Crystal, Symmetry, Case, Theory, Remark, Result
Li15Si4, No. 220, "neutral Li-site vacancy (13-fold site), 38-site supercell, μ_Li at the Li-rich limit", PBE, doubtful: it includes the strain energy of another functional's geometry, formation energy E_f 1.25 eV
yttrium(III) nitride (YN), No. 225, "(001) face, 7.2 Å thick film", PBEsol, -, valence band maximum below the vacuum level 3.17 eV
tungsten(IV) telluride (WTe2), No. 31, "Sb on the Te site (site 4 of 4), 6.25% Sb doping", PBE+D3(BJ), -, lattice parameter a 3.494 angstrom; unit cell dimension b 6.310 angstrom; lattice parameter c 13.33 angstrom; avg. dopant–NN distance (3 neighbors) 2.809 angstrom; ΔV/V (per-atom volumes) -1.161 %
RbKMg2F6, No. 123, "neutral F-site vacancy (site 1 of 3), pure-element reservoirs, 30-atom supercell", LDA, doubtful: it includes the strain energy of another functional's geometry, formation energy E_f 7.14 eV
Li2PbGeS4, No. 121, "(100) face, 9.7 Å thick film", HSE06@PBE, -, conduction band minimum below the vacuum level 4.04 eV
RuMnO4, No. 65, "Cl on the O site (next to 1 Mn and 2 Ru), 25% Cl doping", PBEsol, doubtful, electronic density of states near the Fermi level (within about 0.4 eV) 0.489 states/eV per atom; spin polarization near the Fermi level 21.07 %; total spin magnetic moment of the cell 1.967 Bohr magnetons; largest on-site spin moment 2.808 Bohr magnetons
BiSbSeTe2, No. 160, "isolated sheet, 2-layer", RPBE+D3, -, cleavage energy 0.33 J m-2
TiTaSi2, No. 187, "(010) face, 5.8 Å thick film", PBEsol, -, electronic density of states near the Fermi level (within about 0.2 eV) 0.776 states/eV per atom